Calculated properties

LDA run on MnNi₂ in P3̄m1, no. 164 finished: bulk elastic modulus = 282 GPa